LiMnOsO6 (No. 5)
functional: HSE
calculated Eg: 1.6 eV

RaPb3O4 (No. 190)
functional: HSE
calculated Eg: 2.9 eV

C14H20BN (P21/m)
functional: HSE
calculated Eg: 3.6 eV

Pd12Zn3In (No. 123)
functional: r²SCAN
calculated Eg: 0.0 eV

KSrUCl6 (No. 163)
functional: HSE
calculated Eg: 3.3 eV

Rb2SnW3O12 (No. 5)
functional: r²SCAN
calculated Eg: 3.4 eV

NaFeV2O7 (No. 5)
functional: HSE
calculated Eg: 3.7 eV

SrNdCuSe2S (No. 63)
functional: HSE
remark: 4f levels left out
calculated Eg: 1.8 eV

silicon (No. 12)
functional: HSE
calculated Eg: 0.8 eV
observed: Si (phase not stated): band gap 1.1 eV (indirect, bulk)

NaInGa2I4 (No. 10)
functional: HSE
calculated Eg: 1.5 eV

Sc6ZnTe2 (No. 189)
functional: r²SCAN
calculated Eg: 0.0 eV

Sc3RuRh2 (P4/mmm)
functional: r²SCAN
calculated Eg: 0.0 eV